Task: estimate the r²SCAN+rVV10 result for a shorted capacitor of polar (Pca21) Hf0.5Zr0.5O2 (001) between W(110) electrodes (8 cation planes thick, ordered alloy, bcc W strained to fit the film, abrupt single-domain model, polarization counted from cubic fluorite, with 1/2 H added for each outermost cation at its top interface, polarized away from the top interface, at the interface that the polarization points away from) (remark: not checked against measurements).
Answer: interfacial Hf–W contact density (Hf in the film, W in the electrode) 13.9 per nm², shortest Hf(film)–W(electrode) distance 2.87 Å, average contact length d_avg from hafnium in the film to tungsten in the electrode 3.50 Å, interfacial Zr–W contact density (Zr in the film, W in the electrode) 12.6 per nm², shortest Zr(film)–W(electrode) distance 3.04 Å and average contact length d_avg from zirconium in the film to tungsten in the electrode 3.40 Å